At the r²SCAN with HSE06 band edges level, PtGa2 on CdZnTe2(001) (remark: this method failed a lab check: a barrier's change between two contacts on one III–V crystal; this method failed a lab check: a barrier's change between two nitrides or other such compounds on Si or Ge) shows a Schottky barrier Φ_n of 0.72 eV and a Schottky barrier Φ_p of 0.76 eV. At the r²SCAN+rVV10 level, Cr(110) on MgWO4(−111) (wolframite structure) shows a metal–substrate distance of 1.33 Å. At the r²SCAN+rVV10 with HSE06 band edges level, hexagonal Cr₂AlC(0001) deposited on TiO₂(101) [I4₁/amd] (remark: this method failed a lab check: a barrier's change between two metals on one substrate) shows a Schottky barrier Φ_n of 0.22 eV and a Schottky barrier Φ_p of 3.37 eV. According to r2SCAN, GaMo on amorphous Al2O3 (remark: a learned potential made the glass; this method failed a lab check: effective work function on HfO₂) has an effective gate work function φ_m,eff of 4.216 eV.